Calculated properties

* ordered Cs0.5Rb0.5CdP (P4mm), (001) biaxial strain, ε = +0.8%: rev-vdW-DF2 calculated direct band gap 0.490 eV
* tetragonal zircon BiVO4 (I41/amd): revTPSS calculated direct band gap 2.526 eV
* KSe2Y (R3m): TASK calculated direct band gap 4.079 eV
* BrMgSbSe2 (C2/m): HSE calculated direct band gap 2.326 eV